1. gaseous SnF3(CO), name: carbonyltrifluorotin: ωB97M-V//ωB97X-D3(BJ) (remark: not checked against measurements) adiabatic ionisation energy 8.86 eV
2. bare (110) face of tungsten, reaction HfI4 → HfI3* + I* at a full inhibitor layer of butanethiol (bound by BuSH → C4H9* + S* + ½ H2; 2.7 per nm²), less one molecule per cell,, in-plane cell area 1.48 nm²: rev-vdW-DF2//r2SCAN+rVV10 (remark: not checked against measurements; from a constrained structure, not a true saddle; the inhibitors move aside, over an unknown barrier) transition-state level, with the zero of energy at the separated reactants -3.24 eV, Ea from the adsorbed state 0.05 eV, change in transition-state energy on inhibition, inhibited minus uninhibited, most favourable site on each surface 1.46 eV
3. F-terminated α-Al2O3(0001) (15.3 F/nm²), ligand transfer F* + SiCl4 → Cl* + SiFCl3, which hands Cl to a top Al atom (originally bonded to 3 O and 3 F), 1.37 nm² slab cell: rev-vdW-DF2//r2SCAN+rVV10 (remark: not checked against measurements; a surface atom is also pulled from its site) reaction energy from the separated reactants to the adsorbed products, before desorption 1.67 eV
4. methylated amorphous SiO2 with 2.8 × 10¹⁴ Si-CH3/cm² and 1.4 × 10¹⁴ OH/cm² (SiOCH model), reaction OH* + PhSH → SPh* + H2O (PhSH = benzenethiol), 1.45 nm² slab cell, gas phase at 10 Pa: transition-state theory on r2SCAN+rVV10 (remark: this method missed its lab check on sticking probabilities; one patch of a glass that a learned potential made; the slab may have a lower form) log10(r_net / s⁻¹) per site at 150 °C, competing reactions neglected -13.6, log10(r_net / s⁻¹) per site at 250 °C, competing reactions neglected -11.2, log10(r_net / s⁻¹) per site at 350 °C, competing reactions neglected -9.6, log10(r_net / s⁻¹) per site at 450 °C, competing reactions neglected -8.4
5. amorphous InGaZnO_x (In/Ga/Zn molar ratio 1/3/2), O atom (neighbours Ga at 1.85 Å (which has 4 O), Ga at 1.99 Å (4 O), Zn at 1.99 Å (4 O), In at 2.37 Å (5 O); 2.45 Å from the defect) at an O vacancy (charge 0; the missing O was bonded to 2 In and 1 Ga; nearest metals In at 1.6 Å, Ga at 1.9 Å, In at 2.0 Å, Ga at 3.2 Å and Ga at 3.2 Å), 1 eV broadening, energies calibrated against the measured ZnO peak: r2SCAN with half a core hole (remark: not checked against measurements; a learned potential made the glass) cross section at the 1st of 2 maxima in the O K-edge NEXAFS spectrum 1.30 Mb, O K-edge absorption cross section at the 2nd of 2 peaks 0.48 Mb
6. β-Si3N4(0001) with 6.0 NH2 and 6.0 NH per nm², band of the antisymmetric C-H stretch of CH3 bonded to N (the 2nd highest in wavenumber of 3 such; one mode per cell) at the reacting site after the step N-H* + HfCp(NMe2)3 → N-Hf(C5H5)(NMe2)2* + HNMe2, 1.5 nm² cell: DFT (PBEsol) (remark: not checked against measurements; the product may have lower forms) infrared intensity per cell for polarization perpendicular to the surface 0.0 km/mol
7. zircon-type ZrSiO4, oxygen divacancy, charge 0, atom: Si with 2 O at 1.69 Å, 1.5 Å from the defect: r2SCAN ΔSCF (remark: such values missed their lab check; the frozen core may make Si's shifts 10 to 20% too large) EB(Si 2p) − EB(Si 2p, perfect crystal) -1.91 eV, Si 2p initial-state CLS vs. defect-free bulk -0.76 eV, final-state relaxation contribution to the Si 2p BE shift from the perfect-lattice value -1.15 eV
8. rutile-type TiO2, (101) film strained 25% of the way to the lattice of SnO2, space group P1, the ideal rutile cell's axes: DFT (PBEsol) (remark: the same calculation in r2SCAN+rVV10 missed its lab check; its symmetry isn't settled; r2SCAN+rVV10 missed a lab check of how strain shifts anatase's soft mode; undoped rutile TiO2 comes out much too soft) soft TO mode frequency for E ∥ a 79 cm^-1, b-axis soft-mode frequency 98 cm^-1, ω_soft (E ∥ c) 79 cm^-1, soft-mode share of the a-axis lattice permittivity 0.29, fraction of the b-axis ionic permittivity due to the soft mode 0.17, c-axis soft-mode contribution normalized to the c-axis ionic dielectric constant 0.78
9. V_C near the interface of SiO2 on the polar faces of 4H-SiC, 4H-SiC(000-1) C face against SiO2, interface 2, 5.8 Å into the 4H-SiC, 4 Si nearest neighbours: r2SCAN meta-GGA (remark: one site in one model; the same calculation in HSE06 missed its lab check) spacing of the (q/q−1) and (q+1/q) charge transition levels, U_eff = ε(q/q−1) − ε(q+1/q), at q = +1 0.25 eV, spacing of the (q/q−1) and (q+1/q) charge transition levels, U_eff = ε(q/q−1) − ε(q+1/q), at q = 0 0.81 eV, spacing of the (q/q−1) and (q+1/q) charge transition levels, U_eff = ε(q/q−1) − ε(q+1/q), at q = -1 0.05 eV
10. GaN (P63mc) with Mg on 2.08% of the Ga sites (9.2×10²⁰ cm⁻³), periodic array of neutral dopants, at the undoped r2SCAN lattice, no spin-orbit coupling: LAK on r2SCAN geometries (remark: the same calculation in HSE06 missed its lab check) optical (conductivity) effective mass of holes in the c direction (undoped host, RBA, same carrier density) 1.50 m_0, optical mass m*_opt normal to c (undoped host, rigid bands, same hole concentration) 1.46 m_0
11. gas-phase dissociative electron attachment e⁻ + GaMe2Br → GaMeBr + CH3⁻: r2SCAN-D4//ωB97X-D3(BJ) (remark: not checked against measurements) thermochemical threshold at 0 K 3.04 eV
12. gaseous IrCl, name: iridium monochloride: CCSD(T)//ωB97X-D3(BJ) (remark: not checked against measurements) adiabatic ionisation energy 9.03 eV
13. MoO2(C2H5)F* → MoO2F* + C2H5* on Mo(110): RPBE//rev-vdW-DF2 Ea from the adsorbed reactant 0.40 eV
14. splitting of an adsorbed Si2Cl6 molecule into 2 SiCl3 adspecies on Co/Si-terminated CoSi(100): r2SCAN+rVV10//rev-vdW-DF2 (remark: the same calculation in rev-vdW-DF2 missed its lab check; the slab's lower magnetic state isn't used) Ea from the adsorbed reactant 0.35 eV, TS energy vs. gas-phase reactant -1.51 eV
15. O atom loss from gaseous ZrOI2 to form ZrI2: ωB97M-V//ωB97X-D3(BJ) (remark: not checked against measurements) 0 K bond dissociation energy 7.57 eV
16. solid-phase Ru(C5H5)(CO)2I, molecular solid with P21/c symmetry, 4-formula-unit primitive cell, idealized ordered version of a disordered crystal: rev-vdW-DF2 (remark: this method missed its lab check on differences between like compounds) zero-point contribution to ΔH_sub -2.5 kJ/mol